First-principles data

Q: What does LDA give for NaBC [P-6m2]?
A: The E<sub>form</sub> is -0.1 eV per atom.

Task: estimate the PBEsol result for ZrTiMoCu [F-43m].
Answer: bulk modulus 157 GPa

Experimentally, unstrained Sn (α (gray tin), diamond, Fd-3m) has a = 6.5 Å (286 K). Experimentally, unstrained Sn (α (gray), Fd-3m) has a density of 5.77 g/cm³ (293 K).
Task: estimate the r2SCAN result for α-Sn [Fd-3m] (-1% biaxial strain in the (111) plane).
Answer: a-axis length 6.536 angstrom, ρ<sub>calc</sub> 5.650 g/cm³, mean NN distance 2.827 angstrom, shortest Sn–neighbor distance in the first coordination shell 2.827 angstrom, distance from Sn to its farthest first-shell neighbor 2.840 angstrom and out-of-plane strain ε<sub>⊥</sub> for the (111) orientation 0.510 %

Task: estimate the PBEsol result for PdNi<sub>2</sub>AgCu<sub>2</sub> [Cmmm].
Answer: min. optical phonon freq. at Γ (imag. as negative) -67.13 cm⁻¹

Q: What does N12 give for Hf2O [P-3m1]?
A: The calculated band-gap energy is 0.0 eV.

Task: estimate the r²SCAN+D3(BJ) result for AsTe2 [C2/m].
Answer: ⟨d<sub>NN</sub>⟩ (As site, 5-fold coordination) 2.866 angstrom

Task: estimate the HSE06 result for Sr<sub>2</sub>Fe<sub>2</sub>OS<sub>2</sub>Cl<sub>2</sub> [I4/mmm] (+1% uniaxial strain parallel to [001]).
Answer: total magnetic moment per atom 0.9 μB per atom

Q: What does HSE06 give for In<sub>6</sub>GaSbAs<sub>6</sub> [R3m] (remark: doubtful: it includes the strain energy of another functional's geometry)?
A: The E<sub>form</sub> is -0.3 eV per atom.